First-principles data

Calculations on EuPO4 in P21/c with HSEsol yield a single-crystal elastic constant C33 of 208 GPa, a single-crystal elastic constant C44 of 62.3 GPa and a single-crystal elastic constant C66 of 57.8 GPa.